Calculated properties

Crystal  Symmetry  Case  Method  Remark  Result
AgCoY4  C2/c  -  HSE06  -  theoretical Eg 0.00 eV
AlCuPt2  I4/mmm  Ga_Al center, 1 out of 8  GGA-PBEsol  -  electronic density of states near the Fermi level (within about 0.4 eV) 0.257 states/eV per atom
InTi5(010) surface  Amm2  d_slab = 8.8 Å  r²SCAN  -  electronic density of states near the Fermi level (within about 0.2 eV) 1.315 states/eV per atom
HfZn2O4  C2/m  Sb_Zn center, 1 out of 10  SevenNet-0 (machine-learned potential)  -  energy of substitution 2.14 eV
ZnOsCs2C6N6  Fm-3m  -  GGA-PBEsol  -  theoretical widest band gap in the vicinity of the Fermi level 4.302 eV; theoretical highest occupied to lowest unoccupied eigenvalue gap 4.302 eV
Co3Ir3W2  P-6m2  -  GGA-PBEsol  -  formation energy per atom -0.23 eV/atom
ZnCdSSe(110) surface  Pmn2_1  d_slab = 14.0 Å  MS1  -  ionization potential (IP) 5.92 eV
PuRu  Pm-3m  (110) surface, 14.1 Å film  LDA  doubtful  work function 3.37 eV
CuCs5Sb2(10-10) surface  R-3m  d_slab = 9.2 Å  r²SCAN+rVV10  -  ionization potential (IP) 1.66 eV
InCu  P6_3/mmc  Ge_In center, 1 out of 12  HSE06  doubtful: a reported test of magnetic order or of stability may not show what is said of it  electronic density of states near the Fermi level (within about 0.4 eV) 0.284 states/eV per atom
NbTaHf(11-20) surface  P3m1  d_slab = 11.7 Å  HSE06  -  electronic density of states near the Fermi level (within about 0.2 eV) 0.991 states/eV per atom
In2Ga6AsP3Sb4  Fmm2  -  HSE06  -  formation energy per atom -0.29 eV/atom
H4NI  P4/nmm  atomically thin sheet, 1L nanosheet  HSE06+D3  -  ionization potential (IP) 7.38 eV
In12MgCa3  P4/mmm  V_In^× center (site 3 of 5), 32-atom supercell  HSE06  -  electronic density of states near the Fermi level (within about 0.4 eV) 0.413 states/eV per atom
InSc2MgN  P4/mmm  -  GGA-PBEsol  -  electronic density of states near the Fermi level (within about 0.4 eV) 0.273 states/eV per atom
Pd3V(0001) surface  P6_3/mmc  d_slab = 4.4 Å  HISS  -  net spin moment 0.74 μB/atom
VLaO4  I4_1/a  Cl_O center, with 12.5% chlorine  Hartree-Fock  -  net spin magnetic moment per cell 1 Bohr magnetons; largest on-site spin moment 0.859 Bohr magnetons
Hf2Sc3N4(001) surface  C2/m  d_slab = 20.2 Å  HISS  -  theoretical Eg 0.00 eV
Co4Fe5  I4/mmm  -  r²SCAN  -  net spin moment 2.38 μB/atom
Pt5Zn3  Cmmm  neutral Zn-on-Pt antisite (site 1 of 3), 32-atom cell, Pt-rich  BEEF-vdW  doubtful: it includes the strain energy of another functional's geometry  formation enthalpy 0.13 eV
Cd3MgS2Se2(11-20) surface  R3m  d_slab = 6.3 Å  HSE03  -  theoretical lowest direct band-gap energy E_dir 2.563 eV
Ni3Pt4Mo  C2/m  Cu_Ni center (next to 4 Mo and 8 Pt), 1 out of 12  r²SCAN  -  energy of substitution 0.22 eV
SrMg6Sn2  P4/mmm  -  r²SCAN  -  lattice parameter a 4.640 Å; lattice parameter c 10.77 Å
Tl3BO3  P6_3/m  V_Tl^× center, 28-atom supercell  GGA-PBEsol  doubtful  net spin magnetic moment per cell 0.235 Bohr magnetons; largest on-site spin moment 0.014 Bohr magnetons
PbSi2C3  P3m1  V_C^× center (site 3 of 6), 36-atom supercell  r²SCAN  -  maximum host-atom displacement 0.167 Å
InZn2LaMg  F222  -  GGA-PBEsol  -  electronic density of states near the Fermi level (within about 0.4 eV) 0.563 states/eV per atom
cubic Si3N4  -  Rh_Si center (4-fold site), with 16.7% rhodium  WC  doubtful  net spin magnetic moment per cell 0.167 Bohr magnetons; largest on-site spin moment 0.090 Bohr magnetons
Mg2Ge2S3Te3  Cm  -  r²SCAN  -  cell volume per atom 26.0 Å³ per atom
Sc10CoNi  P-1  -  SevenNet-0 (machine-learned potential)  -  VRH shear modulus G 13.59 GPa; E_VRH 37.95 GPa; frequency of the highest optical mode at Γ in the computed cell 188.5 1/cm; ΔH_mix relative to Sc5Co (C2/m) and Sc5Ni (C2/m) 1.081 meV per atom; ν_VRH 0.396; isotropic aggregate VP 4.667 km/s
Pb2TlLiO6  R3  Sc_Pb center (site 2 of 2), 1 out of 8  r²SCAN  -  net spin magnetic moment per cell 1 Bohr magnetons; largest on-site spin moment 0.176 Bohr magnetons
Cd3ZnSe2Te2  Pmm2  neutral Zn-on-Cd antisite (site 3 of 3), 32-atom cell, from the pure elements  HSE06  -  formation enthalpy -0.05 eV
ZnC4H4O4  C2  N substituting for C (3-fold site), 1 in 16  r²SCAN  -  energy of substitution 3.90 eV